Calculated properties

SrPdSn2 in Cmcm by r2SCAN meta-GGA => CIELAB lightness L* 73, CIELAB a* 1, CIE b* -4, CIELAB chroma C* 4